Simulation summary

B3LYP-D4/C-PCM gives the first intermediate in the aqueous cleavage of the Ge-N bond of GeF3-NH2 (a cluster model of the oxidised surface of a nitride of Ge) by HF (3 further explicit waters, etchant at 1 mol/L, associative path; at this point: adduct) an interatomic distance r(Ge-N) for the bond to the departing group of 1.847 angstrom.